Formula; Symmetry; Theory; Volume [Å3/atom]
Na2Mg5Sn3; I4/mmm; PBEsol; 25.5